Calculated properties

a free-standing (010) film of 2 cation layers cut from monoclinic (P21/c) Hf0.5Zr0.5O2, Hf and Zr in alternate planes, bare by r²SCAN+rVV10 (remark: not checked against measurements; it may have no barrier to the lower form; only metastable) -> mean cation Bader charge in cation layer 1 (counted from the face with the higher vacuum level) 2.58 e, mean cation Bader charge in cation layer 2 (counted from the face with the higher vacuum level) 2.55 e
a free-standing (010) film of 5 cation layers cut from monoclinic (P21/c) HfO2, bare by r²SCAN+rVV10 (remark: not checked against measurements; it may have no barrier to the lower form; only metastable) -> mean cation Bader charge in cation layer 1 (counted from the face with the higher vacuum level) 2.61 e, mean cation Bader charge in cation layer 2 (counted from the face with the higher vacuum level) 2.64 e, mean cation Bader charge in cation layer 3 (counted from the face with the higher vacuum level) 2.65 e, mean cation Bader charge in cation layer 4 (counted from the face with the higher vacuum level) 2.65 e, mean cation Bader charge in cation layer 5 (counted from the face with the higher vacuum level) 2.58 e
freestanding (101)-oriented ZrO2 thin film 8 cation layers thick, cut from the ferroelectric orthorhombic Pca2_1 phase, polar along c, peroxide formed by adding 3 O to each face of the 37 Å² cell by r²SCAN+rVV10 (remark: not checked against measurements) -> mean cation Bader charge in cation layer 1 (counted from the polarization's positive face) 2.64 e, mean cation Bader charge in cation layer 2 (counted from the polarization's positive face) 2.65 e, mean cation Bader charge in cation layer 3 (counted from the polarization's positive face) 2.67 e, mean cation Bader charge in cation layer 4 (counted from the polarization's positive face) 2.68 e, mean cation Bader charge in cation layer 5 (counted from the polarization's positive face) 2.68 e, mean cation Bader charge in cation layer 6 (counted from the polarization's positive face) 2.70 e
a free-standing (001) film of 6 cation layers cut from brookite (Pbca) TiO2, indexed on a 9.2 × 5.4 × 5.1 Å cell, with 7 H2O taken up on each face per 50 Å² cell by r²SCAN+rVV10 (remark: not checked against measurements) -> mean cation Bader charge in cation layer 1 (counted from the surface, mean of both faces) 2.35 e, mean cation Bader charge in cation layer 2 (counted from the surface, mean of both faces) 2.35 e, mean cation Bader charge in cation layer 3 (counted from the surface, mean of both faces) 2.35 e
isolated GaN(0001) slab of 6 cation planes built from the P6_3mc wurtzite phase, 3 each of F⁻ and H⁺ adsorbed on the positive and negative surfaces, respectively, per 2×2 cell of 35 Å² by r²SCAN+rVV10 (remark: not checked against measurements) -> mean cation Bader charge in cation layer 1 (counted from the polarization's positive face) 1.76 e, mean cation Bader charge in cation layer 2 (counted from the polarization's positive face) 1.62 e, mean cation Bader charge in cation layer 3 (counted from the polarization's positive face) 1.62 e, mean cation Bader charge in cation layer 4 (counted from the polarization's positive face) 1.62 e, mean cation Bader charge in cation layer 5 (counted from the polarization's positive face) 1.62 e, mean cation Bader charge in cation layer 6 (counted from the polarization's positive face) 1.63 e
freestanding (110)-oriented film of rocksalt MgO (Fm-3m, 5 cation layers thick), no adsorbates by r²SCAN+rVV10 (remark: not checked against measurements) -> mean cation Bader charge in cation layer 1 (counted from the surface, mean of both faces) 1.65 e, mean cation Bader charge in cation layer 2 (counted from the surface, mean of both faces) 1.66 e, mean cation Bader charge in cation layer 3 (counted from the surface, mean of both faces) 1.67 e